[DFT-r2SCAN] K₂ZnGe₂O₆ in C222₁: bandgap pressure coefficient αP = 59.1 meV/GPa, computed change in band gap per unit volumetric strain = -2.71 eV, computed rate of change of the minimum vertical gap with the natural logarithm of volume = -2.71 eV, bulk modulus = 45.9 GPa
[DFT-r2SCAN] SrZn2AlGe in I4mm: Vzz(Ge) = 0.61 ×10²¹ V/m², EFG asymmetry parameter η at the Ge site = 0.00, size of the Ge NMR quadrupolar coupling CQ = 2.88 MHz, highest pure quadrupole resonance frequency of germanium = 0.480 MHz